HfO₂ (Pca2₁), vacancy–vacancy complex (V_O–V_Hf), charge -1, spin 1/2, on the O site with 3 Hf at a mean 2.10 Å, about C1 symmetry, nucleus: Hf with 7 O at 2.08 to 2.23 Å, 2.08 Å from the atom with the most spin / r²SCAN on HSE06 geometries (remark: this charge is never the stable one; the electron may be partly the host's own) / net spin on the atom (in its Voronoi cell) -0.006 electrons
zinc-blende Si₀.₅Ge₀.₅, vacancy–vacancy complex (V_Si–V_Ge), an ordered alloy, charge +1, spin 1/2, about Cs symmetry, nucleus: Ge with 3 Si at 2.38 to 2.40 Å, 6.11 Å from the atom with the most spin / DD-PBE0 on HSE06 geometries / net spin on the atom (in its Voronoi cell) 0.202 electrons